First-principles data

Task: estimate the transition-state theory on RPBE with r2SCAN+rVV10's prefactor result for a single adsorbed titanium atom on (110)-oriented copper strained 3% in biaxial tension (remark: not checked against measurements; the adatom is metastable, as it's lower once it enters or rearranges the surface; the prefactor is assumed, and may be tenfold off; only a scale, as the barrier is under 3 kT).
Answer: kex per path, adatom ↔ surface atom (T = 400 °C) 1.3e+11 s⁻¹

Q: What does LAK on r2SCAN geometries give for an O atom (neighbours Ga at 1.98 Å (which has 5 O), In at 2.15 Å (6 O), In at 2.17 Å (6 O), In at 2.25 Å (5 O); 2.03 Å from the defect) at an O vacancy holding one H (charge +1; as H on metal; the missing O was bonded to 2 In and 2 Ga; nearest metals Ga at 1.6 Å, In at 2.2 Å, In at 2.3 Å, Ga at 2.6 Å and Ga at 3.6 Å) in indium gallium oxide (amorphous, 1 In per 1 Ga) (remark: such values missed their lab check; a learned potential made the glass)?
A: The ¹⁷O quadrupole coupling constant (C_Q) is 2.59 MHz and the EFG asymmetry parameter η is 0.72.

Q: What does r2SCAN give for an O atom (bonded to 2 In and 2 Zn; 3.36 Å from the defect) (the lower in shift of 2 such) at an O vacancy (charge +2; the missing O was bonded to 2 In and 2 Zn; nearest metals Zn at 2.3 Å, Zn at 2.3 Å, In at 2.7 Å, In at 3.0 Å and Zn at 3.0 Å) in indium zinc oxide (amorphous, 1 In per 2 Zn) (remark: not checked against measurements; a learned potential made the glass; without the cell's charged background, about 0.2 eV higher per unit of positive charge; with the core hole its sign may differ)?
A: The initial-state O 1s binding energy relative to the average for oxygen in the defect-free film is -0.12 eV and the initial-state O 1s core-level shift (CLS) from the same atom's binding energy in the pristine structure is 0.02 eV.

Q: What does harmonic transition-state theory on r2SCAN+rVV10//rev-vdW-DF2 give for the reaction Zr(N(CH3)2)3(Cp)* + H* → Zr(N(CH3)2)3* + CpH* on Si-terminated ZrSi2(021) (axes c < a < b) (remark: the same calculation in rev-vdW-DF2 missed its lab check on barriers; a much lower path may exist; only an estimate, as no saddle converged)?
A: The log10 of the forward rate constant in site⁻¹ s⁻¹ at 200 °C and unit coverages is -6.6, the log10 of the forward rate constant in site⁻¹ s⁻¹ at 300 °C and unit coverages is -2.9, the log10 of the forward rate constant in site⁻¹ s⁻¹ at 400 °C and unit coverages is -0.2 and the log10 of the backward rate constant in site⁻¹ s⁻¹ at 300 °C and unit coverages is -7.0.

Task: estimate the optB88-vdW//rev-vdW-DF2 result for the reaction Zr(N(CH3)2)3Cp(g) + 4 AlH3(N(CH3)3)(g) → ZrAl3(s) + AlCp(g) + 4 N(CH3)3(g) + 3 CH3NCH2(g) + 15/2 H2(g) (remark: this method missed its lab check, putting depositions too far uphill).
Answer: electronic reaction energy ΔEr 5.84 eV, thermodynamic driving force as ΔG of reaction at 200 °C, each gas at 1 bar -1.39 eV, thermodynamic driving force as ΔG of reaction at 300 °C, each gas at 1 bar -2.73 eV and thermodynamic driving force as ΔG of reaction at 400 °C, each gas at 1 bar -4.08 eV

Q: What does r2SCAN+rVV10 give for an N atom (in H3N2; bonded to 2 H and N, and to Ti of the surface) of the adsorbed product of the step N2H4 → NHNH2* + H* (N2H4 dissociates at a bond to H) on pristine Ti(0001) (surface coverage 0.84 nm⁻²) (remark: the product may have lower forms)?
A: The length of the N–H bond is 1.02 Å, the length of the N–N bond is 1.46 Å, the bond length between adsorbate N and surface Ti is 2.17 Å and the height h above the top non-H atom of the adsorbate-free slab is 2.2 Å.

Q: What does PBE0-D4//rev-vdW-DF2 give for solid W(C5H4tBu)2H2 (molecular crystal, space group P-1, 2 formula units per primitive cell, hypothetical packing copied from the Mo analogue) (remark: the same calculation in rev-vdW-DF2 missed its lab check on differences between like compounds; melting and decomposition are ignored; this method overstates metal-organics' vapor pressures, on average over tenfold)?
A: The log₁₀(P_sat/Pa) at 25 °C is -0.6, the log₁₀(P_sat/Pa) at 75 °C is 2.0, the log₁₀(P_sat/Pa) at 125 °C is 3.8, the log₁₀(P_sat/Pa) at 175 °C is 5.3 and the temperature giving 1 Torr saturation vapor pressure over the solid is 352 K.

Task: estimate the HSE06 + transition-state theory with a kT/h prefactor result for an O vacancy near the interface of GeO2 on Ge(001) (2.1 Å into the amorphous GeO2 from interface 1, total charge +1, reaction: Ge-H-Ge → Ge-Ge + H on a nearby anion) (remark: one path at one site in one model; not checked against measurements).
Answer: log10(kf/s⁻¹) with zero-point energy correction at 125 °C -3.2 and log10(kf/s⁻¹) with zero-point energy correction at 400 °C 3.6

Task: estimate the r2SCAN result for Gd-substituted polar orthorhombic HfO₂ with Gd on 6.25% of cation sites and 1.56% of the O sites vacant to compensate it (in-plane cell vectors of the polar phase's (001) plane scaled by +2% biaxial strain, own orientation of lowest energy, one special quasi-random Hf₃₀Gd₂O₆₃ cell) (remark: not checked against measurements).
Answer: ΔE relative to the polar Pca2_1 film -15.5 meV per formula unit

Task: estimate the HSE06 result for an O vacancy with added 2 F near the interface of HfO2 on Ge(001) (0.4 Å into the amorphous HfO2 from interface 1, the upper (001) face of Ge against HfO2) (remark: one site in one model; shallow levels aren't counted; includes a wider rearrangement of the stack).
Answer: thermodynamically stable charge state across the entire band gap of Ge 0.00 e

Task: estimate the r2SCAN-D4/SMD//B3LYP-D4 result for the aqueous cleavage of the Si-O bond of SiF3-OSiH3 (a cluster model of SiO2) by water (6 further explicit waters, in pure water, associative path) (remark: this method missed its lab check; no saddle was found, so a constrained structure stands in for it).
Answer: ΔG of TS1 for Si-O bond formation at 25 °C with respect to the separate reactants 21.1 kJ/mol and relative Gibbs energy of transition state 3 (Si-O cleavage and 2 H transfers, separated reactants = 0, 25 °C) 17.6 kJ/mol

Task: estimate the r2SCAN+rVV10 result for a ferroelectric Pca2_1 Hf₀.₅Zr₀.₅O₂(001) film sandwiched between O-terminated IrO₂(100) electrodes under short-circuit conditions (8 cation planes thick, ordered alloy, rutile IrO2 strained to fit the film, abrupt single-domain model, polarization counted from cubic fluorite, with 1/2 O added and 1/2 H added for each outermost cation at its top interface, polarized away from the top interface, planes counted from the interface that the polarization points away from) (remark: not checked against measurements).
Answer: layer-projected DOS at the Fermi energy, cation layer 1 0.036 per eV per cation, layer-projected DOS at the Fermi energy, cation layer 2 0.0026 per eV per cation, layer-projected DOS at the Fermi energy, cation layer 3 0.00022 per eV per cation, layer-projected DOS at the Fermi energy, cation layer 4 2.1e-05 per eV per cation, layer-projected DOS at the Fermi energy, cation layer 5 1.6e-05 per eV per cation and layer-projected DOS at the Fermi energy, cation layer 6 0.00016 per eV per cation

Q: What does rev-vdW-DF2 give for CHNH* → CNH* + H* on the Al-terminated NiAl(100) surface?
A: The C-H bond length in the transition state (breaking bond) is 1.83 Å, the rigid-slab imaginary frequency at the first-order saddle point, given as a positive number is 764 1/cm, the Bader charge on the adsorbate in the transition state (net) is -2.54 e and the ΔZPE‡ (forward) is -0.15 eV.

Task: estimate the PBEsol result for vacancies created by randomly removing Si atoms in pentatitanium trisilicide (Ti₅Si₃) (P6₃/mcm) (defect site fraction 6.2/100 overall, 17% on Si sites, spin-polarized with FM initial guess) (remark: relaxed without spin).
Answer: typical nearest-neighbor distance d(Si–Si) 2.93 Å, typical shortest Si–Ti distance for each Si atom 2.52 Å and typical nearest-neighbor distance d(Ti–Ti) 2.93 Å

Task: estimate the PBEsol on r2SCAN geometries result for substitutional yttrium on an tungsten site in a-W₆₄B₂₀N₁₆ (sample mean, one value per site) (remark: not checked against measurements; a learned potential made the glass; only 2 sites gave a value; sites were chosen for an easy hop of the host's atom).
Answer: solute–vacancy binding energy for an adjacent W vacancy (positive = attraction) 0.92 eV

Task: estimate the RPBE result for hcp Ru (202̄1)[12̄10] symmetric tilt grain boundary containing F (Γ = 1/0.72 atoms/nm²) (remark: only its sign in r2SCAN was checked against measurements).
Answer: Rice-Wang change in work of separation per solute atom, solute left in its as-cleaved position (negative if embrittling) -2.96 eV

Task: estimate the HSE06 result for Ru on Zr's site in monoclinic ZrO2 (P21/c) (charge +1, spin 3/2, about C1 symmetry, nucleus: O with 1 Ru at 2.04 Å and 3 Zr at 2.19 to 2.34 Å, 2.04 Å from the atom with the most spin).
Answer: ¹⁷O HFC principal value Aii (lowest in magnitude) 1.68 MHz, principal component of A(¹⁷O) with the second-largest magnitude -5.14 MHz, oxygen-17 hyperfine interaction tensor eigenvalue farthest from zero -8.90 MHz and core contribution to the ¹⁷O Fermi contact term 3.15 MHz

Q: What does PBEsol give for the band of the O-H stretch of hydrogen-bonded OH bonded to Mo (one mode per cell) at the reacting site after the step O-MoOCl3* + H2O → O-MoOCl2(OH)* + HCl (earlier: MoOCl4 binds at O-H and loses Cl as HCl) on hydroxylated (101) face of α-cristobalite SiO₂ with 4.9 OH nm⁻² present as single silanols (1.6 nm² surface cell) (remark: the product may have lower forms)?
A: The mean internuclear distance r of the bonds taking part in the stretch is 1.022 Å.

Q: What does r2SCAN+rVV10 give for the reaction PH2* → PH* + H* (decomposition of an adsorbed fragment; the group's H moves to a surface Al atom that is two bonds from its site, and its P atom bonds to a surface As atom that is three or more bonds from its site) at two bonded surface atoms (Al-PH2 and As-H) on otherwise clean AlAs(110) (1.36 nm² cell)?
A: The d(H–Al) of the new bond in the product is 1.59 Å and the d(P–As) of the new bond in the product is 2.41 Å.

Q: What does r2SCAN ΔSCF on r2SCAN+rVV10 geometries give for an N atom (in C6H18HfN3; bonded to 2 C and Hf, and to W of the surface) of the adsorbed product of the step Hf(NMe2)4 → Hf(NMe2)3* + NMe2* on W(110) with half a monolayer of O adsorbed at three-fold hollows in a (2×1) pattern (surface coverage 0.88 nm⁻²) (remark: not checked against measurements; the product may have lower forms)?
A: The vacuum-referenced N 1s binding-energy shift (work function of the adsorbate-free surface added) vs. N bonded to 2 C and Hf in gas-phase tetrakis(dimethylamino)hafnium is 0.43 eV, the initial-state term of the nitrogen 1s core-level shift (CLS) after adding the adsorbate-free surface's work function, taking nitrogen bonded to 2 C and Hf in an isolated Hf[N(CH₃)₂]₄ molecule as zero is 2.65 eV and the final-state (screening) part of the N 1s shift (relative to N bonded to 2 C and Hf in gaseous Hf(NMe2)4, after adding the adsorbate-free surface's work function) is -2.22 eV.

Task: estimate the dielectric-dependent r2SCAN hybrid on r2SCAN geometries result for F on an interstitial site at the Shockley partial with a 90° angle between Burgers vector and dislocation line in elemental silicon (Si) (Fd3̄m) (Burgers vector 1/6⟨112⟩, line along ⟨110⟩, glide plane (111), core structure: glide set, with the single-period reconstruction, one defect per 15.4 Å of line) (remark: the same calculation in r2SCAN missed its lab check; the clean core has a lower form, which was corrected for).
Answer: defect–dislocation interaction energy at defect charge q = +1, with attraction counted as positive 0.83 eV

Q: What does LAK on r2SCAN geometries give for an O atom (bonded to 4 In; 2.97 Å from the defect) at an O vacancy holding one H (charge -1; as H on metal; the missing O was bonded to 2 In and 1 Ga; nearest metals Ga at 1.6 Å, In at 1.9 Å, In at 2.4 Å, In at 3.1 Å and Ga at 3.1 Å) in indium gallium oxide (amorphous, 2 In per 1 Ga) (remark: such values missed their lab check; a learned potential made the glass; metals trap two of the electrons, and in HSE06 such forms are almost never as stable as charge +1)?
A: The ¹⁷O quadrupole coupling constant (C_Q) is 2.34 MHz.

Task: estimate the HSE06 on r2SCAN+rVV10 geometries result for a bilayer of PtSSe (S-Pt-Se from the bottom) on PtSSe (Se-Pt-S from the bottom) in AcB CaB stacking (stacking sequence read from the bottom up, capital letters denote anions) (remark: not checked against measurements).
Answer: atom-averaged electrostatic potential of the upper layer minus that of the lower layer -89.0 mV

Task: estimate the ωB97X-D3(BJ) result for the pre-reactive complex for the protonolysis reaction Nb(CH₃O)₅ + N₂H₄ → Nb(NH₂NH)(CH₃O)₄ + CH₃OH in the gas phase (multiplicity = 1).
Answer: r(H–O) for the bond made in the reaction 2.02 Å and Mayer bond order of the H–O bond formed in the reaction 0.03